ωB97M-V//r2SCAN+rVV10 gives the reaction Al* + 3 F* + HBr(g) → Al vacancy + AlF2Br(g) + HF(g) at a top Al atom (originally bonded to 5 F) on a-AlF₃ (1.39 nm² cell) (remark: r2SCAN+rVV10 missed its lab check on which materials etch; one site of one small amorphous model) an energy of the overall reaction per atom removed of 4.41 eV. ωB97M-V//r2SCAN+rVV10 gives the reaction Ga* + 3 F* + HI(g) → Ga vacancy + GaF2I(g) + HF(g) at a top Ga atom (originally bonded to 3 F and 2 O) on fluorinated β-phase Ga₂O₃(010) with 11.6 F per square nanometre (1.37 nm² cell) (remark: r2SCAN+rVV10 missed its lab check on which materials etch; the surface is metastable, as it has a lower form) an energy of the overall reaction per atom removed of 4.26 eV. r2SCAN+rVV10 gives the reaction Zr* + 4 F* + 2 HCl(g) → Zr vacancy + ZrF2Cl2(g) + 2 HF(g) at a top Zr atom (originally bonded to 6 F) on a-ZrF₄ (1.39 nm² cell) (remark: this method missed its lab check on which materials etch; one site of one small amorphous model) an energy of the overall reaction per atom removed of 3.37 eV. rev-vdW-DF2//r2SCAN+rVV10 gives the reaction Sn* + 4 Hhfac(g) → Sn vacancy holding 4 H + Sn(hfac)4(g) at a top Sn atom (originally bonded to 5 O) on pristine rutile SnO₂(110) (1.29 nm² cell) (remark: r2SCAN+rVV10 missed its lab check on which materials etch; sensitive to the slab's thickness) an energy of the overall reaction per atom removed of -1.47 eV. rev-vdW-DF2//r2SCAN+rVV10 gives the reaction Ni* + 2 Cl* + 2 H(Me2amd)(g) → Ni vacancy + Ni(Me2amd)2(g) + 2 HCl(g) (Me2amd = N,N'-dimethylacetamidinate) at a top Ni atom (originally bonded to 5 Cl) on (101̄4) facet of NiCl₂ (1.44 nm² cell) (remark: r2SCAN+rVV10 missed its lab check on which materials etch; its electronic state is in doubt) an energy of the overall reaction per atom removed of 2.67 eV. ωB97M-V//r2SCAN+rVV10 gives the etch reaction SnF4(s) + PMe3(g) → SnF4(PMe3)(g) of bulk solid phase of SnF₄ [I4/mmm] (remark: only r2SCAN+rVV10 has a lab check's verdict) an energy of the overall reaction per atom removed of 0.55 eV. rev-vdW-DF2//r2SCAN+rVV10 gives the reaction Hf* + 4 F* + CH4(g) → Hf vacancy + HfF3(CH3)(g) + HF(g) at a top Hf atom (originally bonded to 6 F) on (100) facet of HfF₄ (1.52 nm² cell) (remark: r2SCAN+rVV10 missed its lab check on which materials etch) an energy of the overall reaction per atom removed of 4.90 eV. HSE06-D3(BJ)//r2SCAN+rVV10 gives the reaction Hf* + 4 F* + 4 Si(CH3)3(OCH3)(g) → Hf vacancy + Hf(OCH3)4(g) + 4 SiF(CH3)3(g) at a top Hf atom (originally bonded to already come out onto the surface, 6.3 Å from its site, and has 6 F) on F-covered monoclinic HfO₂(1̄11), 18.3 F atoms/nm² (in a rebuilt form of the surface, 1.31 nm² cell) (remark: r2SCAN+rVV10 missed its lab check on which materials etch; the surface has many rebuilt forms, and lower ones may exist; the surface is metastable, as it has a lower form) an energy of the overall reaction per atom removed of 2.31 eV.